First-principles data

SevenNet-l3i5 (machine-learned potential) gives CdP2Si in #122 (+1% biaxial strain in the (100) plane) an atomic volume of 22 A^3/atom.
MVS predicts that In2Al3P4As in Imm2 has a hole effective mass (harmonic mean over directions) of 0.437 m0.
optB88-vdW predicts that Hf2TeSe in Pc (remark: doubtful: it includes the strain energy of another functional's geometry) has a formation energy referenced to the I41md phases of HfSe and HfTe of 58.18 meV/atom.
GW (G0W0@PBEsol) predicts that SrMg2As2 in P-3m1 (+1.5% uniaxial strain along [0001]) has a computed band-gap energy of 2.0 eV.